Computed values

Li2FeBr4 (Cmmm, No. 65), (010) facet, half a plane of FeBr2 termination above Br, from the bulk band edges / r2SCAN+U / ionization potential 6.67 eV
YBiO3 (Pnma), (100) surface, ending in 2 O over O, from the bulk band edges / r2SCAN meta-GGA / ionization potential 5.89 eV
ordered SnSe0.75S0.25 (Pm, No. 6), (102) facet, Se termination above Se and 2 Sn, from the bulk band edges / r2SCAN+rVV10 / ionization potential 5.03 eV
ordered Cd0.5Zn0.5GeP2 (I-4, No. 82), (110) facet, CdGeP2 termination above P, from the bulk band edges / r2SCAN meta-GGA / ionization potential 5.35 eV
ordered Mg0.75Cd0.25Se (P-43m, No. 215), (100) facet, half a plane of Mg termination above 2 Se, from the bulk band edges / r2SCAN+rVV10 / ionization potential 5.85 eV
Y4Zr3O12 (P1, No. 1), (10-2) facet, 2 O termination above 4 O, from the bulk band edges / r2SCAN meta-GGA / ionization potential 6.60 eV
orthorhombic yttrium fluoride (Pnma, No. 62), (010) facet, F termination above YF, from the bulk band edges / r2SCAN meta-GGA / ionization potential 9.66 eV
CsOH·3H2O (P21/c, No. 14), (001) facet, CsH termination above O, from the bulk band edges / r2SCAN+rVV10 / ionization potential 5.39 eV
calcite calcium carbonate, (10-11) facet, half a plane of CaO2 termination above CO, from the bulk band edges / r2SCAN meta-GGA / ionization potential 6.41 eV
BiCr3(BO3)4 (R32, No. 155), (11-23) facet, half a plane of O termination above half a plane of Cr, B, 2 O (out of 3 O), half a plane of O, O, half a plane of B, Cr, 2 O, 2 O, B (out of BO) and 2 Cr, from the bulk band edges / r2SCAN+U / ionization potential 6.17 eV
Sr2CuF6 (Cmce), (100) surface, ending in half a plane of Cu over 2 F, from the bulk band edges / HSE06 hybrid DFT / ionization potential 9.43 eV
CaMg2Ga2N4 (Cm, No. 8), (010) facet, CaMg2Ga2N4 termination above CaMg2Ga2N4, from the bulk band edges / HSE06 hybrid DFT / ionization potential 5.19 eV
Rb2KFeF6 (Fm-3m, No. 225), (100) facet, KFeF4 termination above F, from the bulk band edges / r2SCAN+U / ionization potential 6.66 eV
Ba3TeS2 (P-3m1, No. 164), (10-11) facet, half a plane of Ba termination above S, Ba and Te, from the bulk band edges / HSE06 hybrid DFT / ionization potential 4.10 eV
BaMn2O3 (Immm, No. 71), (001) facet, Mn termination above O, from the bulk band edges / HSE06 hybrid DFT / ionization potential 4.20 eV
Y2WO6 (P212121), (001) surface, ending in 2 O over O, from the bulk band edges / r2SCAN meta-GGA / ionization potential 8.19 eV